Simulation summary

Crystal; Space group; System; Method; Remark; Result
CdAg2SiSe4; I-42m, tetragonal; -; r²SCAN+rVV10 and r²SCAN; -; "strongest infrared line 381 cm-1; strongest infrared line's intensity 794 km/mol; total infrared intensity 1602 km/mol; highest polar longitudinal frequency 427 cm-1"
TiNiSi-type PtTiGe; -; electron carriers; r²SCAN+SOC; The undoped crystal's own electrons and holes change the coefficient by 10 μV/K or more up to 10²⁰ per cm³ at 300 K, up to 10²¹ at 600 K and up to 10²¹ at 900 K, and the second set's often at heavier doping and lower temperature too. Those values, of which some even have their sign reversed, hang on the overlap, and on giving electrons and holes the same relaxation time. HSE06 gives these bands no gap; "Seebeck coefficient at 600 K (doping 1e+18 per cm³) 13 μV/K; Seebeck coefficient at 600 K (doping 1e+19 per cm³) 12 μV/K; Seebeck coefficient at 600 K (doping 1e+20 per cm³) 0 μV/K; Seebeck coefficient at 600 K (doping 1e+21 per cm³) -58 μV/K"
Ge2SeS; P21/m, monoclinic; holes in the valence band; HSE06+SOC; -; "Seebeck coefficient at 300 K (doping 1e+18 per cm³) 544 μV/K; Seebeck coefficient at 300 K (doping 1e+19 per cm³) 349 μV/K; Seebeck coefficient at 300 K (doping 1e+20 per cm³) 177 μV/K; Seebeck coefficient at 300 K (doping 1e+21 per cm³) 54 μV/K"
chalcopyrite BeSiN2; I-42d; -; r2SCAN; -; "elastic constant (C11) 389 GPa; elastic constant (C12) 150 GPa; elastic constant (C13) 162 GPa; elastic constant (C33) 427 GPa; elastic constant (C44) 256 GPa; elastic constant (C66) 243 GPa"